Computed values

bare Ir(111), surface Ir atom (bonded to 9 Ir, and to N of the adsorbate; 0.1 Å above the adsorbate-free surface's top heavy atom; one of 2 alike) beside the adsorbed product of the step Ti(NMe2)4 → Ti(NMe2)3* + NMe2*, coverage 0.98 per nm² by r2SCAN ΔSCF on r2SCAN+rVV10 geometries (remark: its lab check passed, but had no case like this; the product may have lower forms) -> core-level Ir 4f7/2 binding energy (from the Fermi level, calibrated to one measured line) 60.53 eV, core-level Ir 4f7/2 binding-energy shift (relative to the substrate's own line) -0.28 eV, initial-state part of the Ir 4f7/2 shift (relative to the substrate's own line) -0.33 eV, final-state (screening) part of the Ir 4f7/2 shift (relative to the substrate's own line) 0.05 eV
monoclinic ZrO2, chromium-on-zirconium substitution, charge -1, spin 3/2, about C1 symmetry, nucleus: Zr with 7 O at 2.05 to 2.27 Å, 3.12 Å from the atom with the most spin by HSE (remark: hardly checked against measurements for such a metal; the isotropic part lacks core polarization) -> axial ⁹¹Zr hyperfine coupling b (A∥ = a + 2b) -0.39 MHz
interstitial H near the interface of nitrided SiO2 on Si(110), z = 0.5 Å into a-SiO2 (z = 0 at interface 1), nearest bonded atoms 1 N at q = +1 and 1 Si at q = -1 by HSE (remark: one site in one model) -> net spin moment (charge state -1) 0.00 μB, length of the H atom's shortest bond, to Si (charge state -1) 1.511 Å, intrinsic atomic orbital (IAO) charge of the H atom (charge state -1) -0.19 e
the gas-phase ion-pair formation e⁻ + Co(NMe2) → Co⁻ + NMe2⁺ (rearranged) + e⁻ by ωB97M-V//ωB97X-D3(BJ) (remark: not checked against measurements; a ground state's spin is unsure; spin-contaminated) -> thermochemical threshold energy at 0 K 7.18 eV
amorphous SiO2 with 4.1 OH/nm², band of the C-C stretch of CH3 bonded to C (mixed with the C-C stretch of CH2 bonded to C and Si; one mode per cell) at the reacting site before the step O-H* + O-Si(nPr)Cl2* → (O)2Si(nPr)Cl* + HCl (earlier: Si(nPr)Cl3 binds at O-H and loses Cl as HCl), cell covering 1.5 square nanometres by rev-vdW-DF2 (remark: one small patch, and a learned potential made the glass) -> mean length of the stretching bonds 1.528 Å
wurtzite ZnO (space group P63mc), Li on Zn's site next to S on O's site, charge 0, spin 1/2, about Cs symmetry, nucleus: O with 1 Li at 1.88 Å and 3 Zn at 1.94 to 1.95 Å, 3.17 Å from the atom with the most spin by PBEsol on HSE06 geometries (remark: this charge is never the stable one) -> isotropic ¹⁷O hyperfine coupling a -6.08 MHz, axial ¹⁷O hyperfine coupling b (A∥ = a + 2b) -8.66 MHz, quadrupole coupling eQVzz/h of ¹⁷O 3.01 MHz, net spin on the atom (in its Voronoi cell) 0.054 electrons
amorphous In-Ga-Zn oxide (In:Ga:Zn = 2:1:3), O atom (neighbours Ga at 1.89 Å (which has 4 O), Zn at 1.96 Å (4 O), Zn at 2.07 Å (4 O), In at 2.38 Å (3 O); 3.18 Å from the defect) at an O vacancy (charge 0; the missing O was bonded to 2 In and 2 Zn; nearest metals In at 1.6 Å, Zn at 1.8 Å, In at 2.3 Å, Zn at 2.5 Å and Zn at 3.4 Å) by r2SCAN ΔSCF (remark: not checked against measurements; a learned potential made the glass) -> core-level O 1s binding-energy shift (relative to its element's mean in the defect-free film) 0.00 eV
Se-substituted N dangling bond (two Si and one Ga back-bond) near the interface of Si3N4 grown on the polar faces of Al0.25Ga0.75N, 1.3 Å into amorphous Si3N4 from interface 1 (metal-polar Al0.25Ga0.75N(0001)/Si3N4) by HSE (remark: one site in one model; not checked against measurements) -> passivation reaction energy (negative if exothermic) exchanging atoms with trigonal Se and N2 molecules (Fermi level at mid-gap of Al0.25Ga0.75N) 0.21 eV
Si–N bond cleavage by F⁻ in the silicon nitride cluster model SiF3-N(SiH3)2 in aqueous solution, associative path, 1 extra explicit water, 1 M etchant by r2SCAN-D4/SMD//B3LYP-D4 (remark: this method missed its lab check; the change with temperature is unreliable; with so few waters the barrier may be far off; ωB97M-V's Si-N barriers are far below those from measured etch rates) -> log10 of the Eyring rate per bond in s⁻¹ (80 °C, 1 mol/L of etchant) 3.4
CuAl2 (space group I4/mcm), cadmium-on-copper substitution by PBEsol on r2SCAN geometries (remark: not checked against measurements) -> solution energy (against bulk Cd and bulk Cu) 1.60 eV
hydroxylated (-111) face of monoclinic-phase HfO2 bearing 2.3 terminal and 2.3 bridging OH groups per square nanometer, surface O atom (bonded to 3 Hf, and to Si of the adsorbate; 1.0 Å below the adsorbate-free surface's top heavy atom) beside intact adsorbed SiH3Cl, θ = 0.76 nm⁻² by r2SCAN on r2SCAN+rVV10 geometries (remark: partly dissociated, with a bond stretched by over 18%; at best metastable, as a reacted form is lower) -> Bader charge of O (ground state) -1.52 e, Bader charge of O (with the core hole, counting its charge) -0.91 e
H-terminated Ge(111) surface, one H atop each top Ge atom, after F substitution of 2.4 H nm⁻², simulation cell with a 1.25 nm² cross-section parallel to the surface by HSE06//r2SCAN+rVV10 (remark: r2SCAN+rVV10 missed its lab check on level shifts) -> highest occupied level of the slab's upper half (relative to vacuum) -5.63 eV, lowest unoccupied level of the slab's upper half (relative to vacuum) -4.49 eV
Al(CH3)3* → Al(CH3)2* + CH3* on Al/Ru-terminated RuAl(110) by RPBE//rev-vdW-DF2 (remark: this method puts whole depositions too far uphill) -> reaction energy (each species adsorbed separately) -0.27 eV
the first transition state in the aqueous oxidation of the Si-Si bond of SiH(SiH3)F-SiH3 (a cluster model of silicon) by peracetic acid with HF, 3 further explicit waters, etchant at 1 mol/L, its parts already together, multistep oxidation; at this point: Si-O forms and H transfer by B3LYP-D4/C-PCM -> Si-Si distance (bond to the leaving group) 2.354 Å, magnitude of the imaginary frequency 40 cm-1, Si-O distance (forming bond) 2.219 Å, angle between the forming bond and the bond to the leaving group 86 degrees
In dangling bond with two P and one O back bonds near the interface between Al2O3 and In-terminated InP(001), 0.4 Å into the InP from interface 2, the lower cation-terminated (001) face of InP against Al2O3, total charge +1, reaction: In-H + H in a bond of the channel → bare In + H2 by r²SCAN (remark: one path at one site in one model; the bonds that change differ from those named; not checked against measurements) -> energy of the transition state relative to the neutral dangling bond alone, H2 in the gas and a hole at the valence edge of InP 0.20 eV, energy of the final state relative to the neutral dangling bond alone, H2 in the gas and a hole at the valence edge of InP -1.19 eV
a bilayer of MoSSe (Se-Mo-S from the bottom) on MoSSe (S-Mo-Se from the bottom) sliding from AbA BcB to AbA CaC stacking, under a vertical pressure of 1 GPa, sites lettered from the bottom, anions in capitals by optB86b-vdW (remark: not checked against measurements; sensitive to the choice of valence shells) -> energy of a shear domain wall (Frenkel-Kontorova model) 1.050 eV/nm, energy of a tensile domain wall (Frenkel-Kontorova model) 1.685 eV/nm, width of a tensile domain wall (Frenkel-Kontorova model) 5.45 nm
HfZrO4 (space group Pc), pair made of a magnesium-on-hafnium substitution and an oxygen vacancy, at an O site coordinated by 2 Hf and 1 Zr (mean distance 2.11 Å), magnetic moment 1 μB in charge state +1 and 0 μB in charge state 0 by HISS (remark: one charge is never the lowest (negative U)) -> mass-weighted displacement ΔQ between the charge states (+1/0) 2.83 amu^½ Å, largest displacement of an atom between the charge states (+1/0) 0.19 Å
Zn on Hf's site near the interface of amorphous HfO2 on amorphous In3GaZn2O8, 2.5 Å into the amorphous HfO2 from interface 2, at a site bonded to 7 O by r²SCAN (remark: one site in one model; shallow levels aren't counted; includes a wider rearrangement of the stack) -> stable charge with the Fermi level at the VBM of amorphous In3GaZn2O8 0.00 e, stable charge with the Fermi level at the CBM of amorphous In3GaZn2O8 -2 e
metathesis reaction MoO2(CH3)Cl + Al(CH3)3 → MoO2(CH3)2 + Al(CH3)2Cl in the gas phase by ωB97M-V//ωB97X-D3(BJ) (remark: not checked against measurements) -> reaction enthalpy at 298 K -34.3 kJ/mol, Gibbs energy of reaction at 100 °C and 1 bar -35.5 kJ/mol, Gibbs energy of reaction at 200 °C and 1 bar -35.8 kJ/mol, Gibbs energy of reaction at 300 °C and 1 bar -36.1 kJ/mol, Gibbs energy of reaction at 400 °C and 1 bar -36.4 kJ/mol
Al2SbAs (space group P-4m2), tin-on-aluminum substitution, ordered phase of the alloy by r2SCAN+rVV10 -> Bader charge of the Sn atom (defect charge +1) 0.63 e
reaction Ru(acac)2(CO)2* → Ru(acac)2(CO)* + CO* on Ru(0001) precovered with 4.4 C2H5 per nm², 1.59 nm² cell, acac: acetylacetonate by r2SCAN+rVV10//rev-vdW-DF2 (remark: the same calculation in rev-vdW-DF2 missed its lab check on clean surfaces' barriers; the layer rearranges into a higher form than its reference, and a lower one may exist; the search may have missed a lower arrangement of the layer) -> activation barrier from the adsorbed reactant 0.41 eV, energy of the transition state less that on the clean surface, both relative to the gas 1.79 eV
hydroxylated α-Al2O3(0001), with 15.3 bridging OH per nm², N atom (in a molecule with no bond to the surface; bonded to 2 C and Si; one of 2 alike) of intact adsorbed SiH2(NEt2)2, coverage 0.73 per nm² by HSE06 ΔSCF on r2SCAN+rVV10 geometries (remark: its lab check passed, but had no case like this) -> core-level N 1s binding energy (from the vacuum level of the adsorbate-free surface, calibrated to one measured line) 402.71 eV
clean Ge(001) 2×1, neutral Bi atom on Ge's site, cell cross-section 1.28 nm² parallel to the surface by HSE06-D3(BJ)//r2SCAN+rVV10 (remark: r2SCAN+rVV10 missed its lab check) -> segregation energy from the ninth atomic layer to the second atomic layer (negative if favourable) -0.69 eV, segregation energy from the ninth atomic layer to the third atomic layer (between the dimer rows) (negative if favourable) -0.49 eV, segregation energy from the ninth atomic layer to the third atomic layer (under a dimer row) (negative if favourable) -0.36 eV, segregation energy from the ninth atomic layer to the fourth atomic layer (between the dimer rows) (negative if favourable) -0.43 eV, segregation energy from the ninth atomic layer to the fourth atomic layer (under a dimer row) (negative if favourable) -0.33 eV, segregation energy from the ninth atomic layer to the sixth atomic layer (negative if favourable) -0.21 eV
amorphous mixed oxide of indium, gallium and zinc in the atomic proportions 1:3:2, Ga atom (with a share of the trapped electrons; neighbours O at 1.88, 1.90 and 2.03 Å; nearest metal Zn at 2.47 Å; 1.57 Å from the defect) at an O vacancy with one H 3.9 Å away (charge -1; as H on metal; the missing O was bonded to 1 Ga and 3 Zn; the metals nearest to the vacant site are Ga at 1.6 Å, Zn at 1.6 Å, Ga at 2.0 Å, Ga at 3.2 Å and Ga at 3.3 Å) by LAK on r2SCAN geometries (remark: such values missed their lab check; a learned potential made the glass; it may ionize in a larger cell; metals trap two of the electrons, and in HSE06 such forms are almost never as stable as charge +1; the sign means little, as η is near 1) -> quadrupole coupling C_Q of ⁷¹Ga -23.1 MHz, field-gradient asymmetry η 0.86
polar orthorhombic (Pca21) ZrO2 with S on 3.12% of the anion sites, mechanically free, Zr32O62S2 cell, homogeneous polarization reversal along the pathway through the tetragonal polymorph by r2SCAN+rVV10 (remark: this method missed its lab check; the tetragonal structure is distorted; real films switch at far lower fields) -> intrinsic coercive field from the path's steepest slope (forward) 16.6 MV/cm, intrinsic coercive field from the path's steepest slope (backward) 14.8 MV/cm
B4 AlN with 2.08% As occupancy of the anion site, monodomain state, Al48N47As cell at its equilibrium lattice parameters by LDA (remark: the same calculation in r2SCAN+rVV10 missed its lab check) -> piezoelectric constant d33 6.2 pm/V, piezoelectric constant d31 -2.5 pm/V, piezoelectric constant d15 -3.2 pm/V, piezoelectric constant d33,f of a clamped film (along c) 4.64 pm/V
Si2CN4 (space group Aea2), niobium-on-carbon substitution by HSE (remark: less sure for a partly filled d or f shell; the carriers may be the host's own; a charge may not be stable; the host's gap may be too narrow; this method missed its lab check) -> transition level above valence band (-1/-3) 4.47 eV, transition level below conduction band (-1/-3) 1.31 eV
amorphous Ga2O3, H atom (neighbours Ga at 1.68 Å (which has 2 O), Ga at 1.90 Å (4 O); nearest O at 2.32 and 2.45 Å) at an O vacancy with one H 2.4 Å away (charge -1; as H on metal; the missing O was bonded to 4 Ga; the metals nearest to the vacant site are Ga at 1.2 Å, Ga at 1.5 Å, Ga at 3.2 Å, Ga at 3.4 Å and Ga at 3.4 Å) by LAK on r2SCAN geometries (remark: such values missed their lab check, which had only other elements; a learned potential made the glass; metals trap two of the electrons) -> quadrupole coupling C_Q of ²H 0.064 MHz, field-gradient asymmetry η 0.26
the aqueous cleavage of the Si-Si bond of Si(SiH3)2(OH)-SiH3 (a cluster model of silicon) by water, 6 further explicit waters, in pure water, associative path by LC-ωPBE-D3(BJ)/SMD//B3LYP-D4 (remark: this method missed its lab check) -> Gibbs energy of the second transition state relative to the separated reactants (H transfer, 25 °C) 104.3 kJ/mol
dissociation of adsorbed CH3CH(CH3)OH into adsorbed CH3C(CH3)OH and H on Rh(111) at an EtCp precoverage of 1.9 nm⁻², 1.57 nm² of surface per periodic cell by RPBE//rev-vdW-DF2 -> activation barrier from the adsorbed reactant 0.93 eV
Si(100)-2×1 with the dangling bond of every dimer atom saturated by one H, etch step (*Si)2(*SiH)Si• + CCl4(g) → (*Si)2(*SiH)SiCl + CCl3(g) (the dangling bond taking Cl from CCl4), computational cell spanning 1.18 nm² in the surface plane by rev-vdW-DF2//r2SCAN+rVV10 (remark: not checked against measurements) -> adsorption energy before reaction (negative if bound) -0.39 eV, reaction energy (from the separated reactants to the separated products) -1.26 eV, reaction energy (from the separated reactants to the adsorbed products, before desorption) -1.48 eV, desorption energy of the gaseous product 0.22 eV
ZrC (space group Fm-3m), one B atom captured by the Zr monovacancy by PBEsol on rescaled r2SCAN geometries (remark: not checked against measurements; the lone vacancy reconstructs, with host C displaced off the lattice sites) -> log10 of the vacancies per host atom needed to trap half of the B (100 °C) -55.2, log10 of the vacancies per host atom needed to trap half of the B (400 °C) -30.8, log10 of the vacancies per host atom needed to trap half of the B (800 °C) -19.5